We ran the study of a defect (r2SCAN+rVV10, along one configuration coordinate) on substitutional Sn on the As site in alpha-arsenic monosulfide and found that its FWHM of the defect emission band at 300 K is 0.23 eV and its Huang-Rhys factor of the defect is 9.3.

When CuSr2F6 (Cmce, #64) is calculated with r2SCAN+rVV10, the rigidity modulus is 32 GPa and the E is 83 GPa.

When the (001) surface plane of Bi2AgY (P4/nmm, #129) is calculated with RPBE, the DFT-RPBE adsorption energy Ead of molecularly adsorbed H2O is -0.60 eV.

We ran RPBE on the (0001) surface plane of niobium indium carbide MAX phase (remark: on the Nb side of (0001), next to Nb) and found that its DFT-RPBE N2 dissociation barrier relative to the adsorbed molecule is 0.81 eV and its DFT-RPBE energy of side-by-side N2 dissociation products is -3.97 eV.

When MnOs3 (Pmmm) is calculated with r2SCAN, the incompressibility is 318 GPa.

We ran r2SCAN on NbPr2LiO6 (P21/c, #14) and found that its mean atomic volume is 12.7 Å³/atom.

When HfSe2I2 (C2/m, #12) is calculated with HSE06+D3, the computed direct band gap is 1.96 eV, the computed band gap including spin-orbit coupling is 1.70 eV, the ρ is 6.52 g/cc and the decomposition energy (negative if stable) is 13 meV/atom.

We ran RPBE on the (0001) surface plane of ZnPd4 (R-3m, #166) and found that its H adsorption energy (RPBE) is -0.47 eV, its S adsorption energy (RPBE) is -1.546 eV and its RPBE adsorption energy difference E_ads(H) − E_ads(S) is 1.08 eV.